DFT results

At the DFT (r2SCAN) level, LaO6Sb2 in P-31m, no. 162 shows a 400–700 nm absorption cross section per volume of a sphere in water in the small-particle limit of 7.0 μm²/μm³ and a 700–1350 nm absorption cross section per volume of a sphere in water in the small-particle limit of 3.0 μm²/μm³.
At the DFT (r2SCAN) level, ScZrNi2 in Amm2 shows a 400–700 nm absorption cross section per volume of a sphere in water in the small-particle limit of 15 μm²/μm³ and a 700–1350 nm absorption cross section per volume of a sphere in water in the small-particle limit of 5.4 μm²/μm³.
According to DFT (r2SCAN), BaAu3In3 in Pmmn has a 400–700 nm absorption cross section per volume of a sphere in water in the small-particle limit of 18 μm²/μm³ and a 700–1350 nm absorption cross section per volume of a sphere in water in the small-particle limit of 3.9 μm²/μm³.
According to DFT (r2SCAN), Zr2RhPt in Amm2 has a 400–700 nm absorption cross section per volume of a sphere in water in the small-particle limit of 13 μm²/μm³ and a 700–1350 nm absorption cross section per volume of a sphere in water in the small-particle limit of 5.2 μm²/μm³.
According to DFT (r2SCAN), CoCu2Ni in R3m, no. 160 has a 400–700 nm absorption cross section per volume of a sphere in water in the small-particle limit of 17 μm²/μm³ and a 700–1350 nm absorption cross section per volume of a sphere in water in the small-particle limit of 3.7 μm²/μm³.
According to DFT (r2SCAN), Mo2PtRh2 in C2/c, no. 15 has a 400–700 nm absorption cross section per volume of a sphere in water in the small-particle limit of 7.0 μm²/μm³ and a 700–1350 nm absorption cross section per volume of a sphere in water in the small-particle limit of 2.7 μm²/μm³.
According to DFT (r2SCAN), NbSbZr in Pnma, no. 62 has a 400–700 nm absorption cross section per volume of a sphere in water in the small-particle limit of 14 μm²/μm³ and a 700–1350 nm absorption cross section per volume of a sphere in water in the small-particle limit of 5.0 μm²/μm³.
According to DFT (r2SCAN), AuCuSn3 in P-1, no. 2 has a 400–700 nm absorption cross section per volume of a sphere in water in the small-particle limit of 9.1 μm²/μm³ and a 700–1350 nm absorption cross section per volume of a sphere in water in the small-particle limit of 1.6 μm²/μm³.